With r²SCAN with spin-orbit coupling, we obtain for pyrochlore bismuth pyrostannate (Fd$\bar{3}$m) a valence-band-edge spin splitting calculated with r²SCAN of 0.000 meV, a coefficient of the k-linear term in the valence-band-edge spin splitting calculated with r2SCAN of 0.00 eV Å, a Rashba contribution to the spin texture at the valence band edge (r2SCAN) of 0.00 %, a CBM spin splitting (r2SCAN) of 0.000 meV and a r²SCAN linear spin-splitting constant α$_{CBM}$ of 0.00 eV Å.
Calculations on La$_{3}$BiO$_{6}$ (R$\bar{3}$) with HSE06, of the electrons alone, at long wavelengths yield an optical refractive index of 2.054 and a double refraction of 0.042.
Calculations on the (110) inverse spinel NFO surface (Imma) with r²SCAN+U+rVV10 (remark: may be polar) yield a surface energy γ of 1.83 J/m^2.
With r2SCAN, we obtain for Pd$_{3}$Au$_{13}$ (C2/m) a net spin moment of 0.00 μB per atom.